{"compound": "CdI2-type hafnium ditelluride", "system": "Cd-for-Hf substitution, substitution level 1/9", "method": "optPBE-vdW", "energy of substitution [eV]": 2.7}